First-principles data

capacitor at V = 0 (film: wurtzite Zn0.67Mg0.33O (0001), both electrodes: TiN (111) with N termination), interface with P oriented away from the electrode, 8 cation planes in the film, ordered zigzag chains of minority cations, film's in-plane lattice imposed on NaCl-type TiN, abrupt monodomain model; r2SCAN+rVV10 (remark: not checked against measurements; the electrode is strained by up to 6.1%; an electrode reconstructed); N_contacts/A for Mg(film)–Ti(electrode): 3.7 per nm²; shortest Mg(film)–Ti(electrode) distance: 2.91 Å; mean interfacial bond length between film Mg and electrode Ti: 2.91 Å